Calculated properties

Q: What does r²SCAN give for Zr₃Au₄Zn₂ (space group C2/m, no. 12)?
A: The field gradient Vzz (Zn) is 6.83 ×10²¹ V/m², the field gradient's asymmetry (Zn) is 0.07, the quadrupole coupling size (Zn) is 20.2 MHz and the highest NQR line (Zn) is 6.04 MHz.

Q: What does r²SCAN give for GdRuCu (space group Imma)?
A: The field gradient Vzz (Gd) is -1.99 ×10²¹ V/m², the field gradient's asymmetry (Gd) is 0.57, the quadrupole coupling size (Gd) is 61.0 MHz, the highest NQR line (Gd) is 32.1 MHz, the field gradient Vzz (Ru) is -4.55 ×10²¹ V/m² and the field gradient's asymmetry (Ru) is 0.02.

Task: estimate the r²SCAN result for SrCa2Cu (space group Cmcm).
Answer: field gradient Vzz (Sr) -2.90 ×10²¹ V/m², field gradient's asymmetry (Sr) 0.59, quadrupole coupling size (Sr) 21.4 MHz, highest NQR line (Sr) 3.47 MHz, field gradient Vzz (Ca) 0.47 ×10²¹ V/m² and field gradient's asymmetry (Ca) 0.67

Task: estimate the r²SCAN result for Mg₂Ir₂Ge₃ (space group C2/m, no. 12).
Answer: field gradient Vzz (Mg) -1.93 ×10²¹ V/m², field gradient's asymmetry (Mg) 0.68, quadrupole coupling size (Mg) 9.27 MHz and highest NQR line (Mg) 2.59 MHz

Q: What does r²SCAN+rVV10 give for C₄H₈CdO₆ (space group P2₁/c, no. 14)?
A: The field gradient Vzz (Cd) is -3.51 ×10²¹ V/m² and the field gradient's asymmetry (Cd) is 0.92.

Task: estimate the r²SCAN+U+rVV10 result for C16H20MnN2O18 (space group P-1).
Answer: field gradient Vzz (N) -2.44 ×10²¹ V/m², field gradient's asymmetry (N) 0.17, quadrupole coupling size (N) 1.20 MHz, highest NQR line (N) 0.956 MHz, field gradient Vzz (Mn) 1.20 ×10²¹ V/m² and field gradient's asymmetry (Mn) 0.71

Q: What does r²SCAN give for Ca₄RuZn (space group C2/c, no. 15)?
A: The field gradient Vzz (Ru) is -10.0 ×10²¹ V/m², the field gradient's asymmetry (Ru) is 0.13, the quadrupole coupling size (Ru) is 111 MHz, the highest NQR line (Ru) is 33.2 MHz, the field gradient Vzz (Zn) is 1.08 ×10²¹ V/m² and the field gradient's asymmetry (Zn) is 0.04.

Q: What does r²SCAN+U give for TlPuWO₆ (space group Imma, no. 74)?
A: The field gradient Vzz (Tl) is -9.78 ×10²¹ V/m², the field gradient's asymmetry (Tl) is 0.28, the field gradient Vzz (W) is 6.96 ×10²¹ V/m² and the field gradient's asymmetry (W) is 0.33.

Task: estimate the r²SCAN result for Co₃Ni₂Pd₂ (space group C2/m, no. 12).
Answer: field gradient Vzz (Ni) 1.36 ×10²¹ V/m², field gradient's asymmetry (Ni) 0.92, quadrupole coupling size (Ni) 5.34 MHz, highest NQR line (Ni) 3.02 MHz, field gradient Vzz (Pd) 1.52 ×10²¹ V/m² and field gradient's asymmetry (Pd) 0.17

Task: estimate the r²SCAN result for Pd₅GaAs (space group P4/mmm, no. 123).
Answer: field gradient Vzz (Ga) -0.94 ×10²¹ V/m², field gradient's asymmetry (Ga) 0.00, quadrupole coupling size (Ga) 3.89 MHz, highest NQR line (Ga) 1.94 MHz, field gradient Vzz (As) -0.25 ×10²¹ V/m² and field gradient's asymmetry (As) 0.00

Task: estimate the r²SCAN result for Co₂Ni₆Cu₃ (space group R3̄m, no. 166).
Answer: field gradient Vzz (Co) 2.85 ×10²¹ V/m², field gradient's asymmetry (Co) 0.00, quadrupole coupling size (Co) 29.0 MHz and highest NQR line (Co) 6.21 MHz

Task: estimate the r²SCAN result for RaSiN2 (space group Cmce).
Answer: field gradient Vzz (Ra) 31.6 ×10²¹ V/m², field gradient's asymmetry (Ra) 0.40, field gradient Vzz (Si) 1.61 ×10²¹ V/m² and field gradient's asymmetry (Si) 0.10

Q: What does r²SCAN give for RbV₂SbO₈ (space group Pnma, no. 62)?
A: The field gradient Vzz (Rb) is 2.36 ×10²¹ V/m², the field gradient's asymmetry (Rb) is 0.44, the quadrupole coupling size (Rb) is 7.60 MHz, the highest NQR line (Rb) is 3.92 MHz, the field gradient Vzz (Sb) is 1.49 ×10²¹ V/m² and the field gradient's asymmetry (Sb) is 0.42.

Q: What does r²SCAN give for ScIrSi (space group P6̄2m, no. 189)?
A: The field gradient Vzz (Sc) is -0.99 ×10²¹ V/m², the field gradient's asymmetry (Sc) is 0.30, the quadrupole coupling size (Sc) is 5.28 MHz and the highest NQR line (Sc) is 1.12 MHz.

Q: What does r²SCAN give for CsTmMo₂O₈ (space group P3̄m1, no. 164)?
A: The field gradient Vzz (Cs) is -4.55 ×10²¹ V/m², the field gradient's asymmetry (Cs) is 0.00, the quadrupole coupling size (Cs) is 0.377 MHz, the highest NQR line (Cs) is 0.081 MHz, the field gradient Vzz (Mo) is 1.92 ×10²¹ V/m² and the field gradient's asymmetry (Mo) is 0.00.

Task: estimate the r²SCAN+rVV10 result for Y6BiSb2As3 (space group C2/m).
Answer: field gradient Vzz (Bi) -2.52 ×10²¹ V/m², field gradient's asymmetry (Bi) 0.33, quadrupole coupling size (Bi) 25.8 MHz and highest NQR line (Bi) 4.26 MHz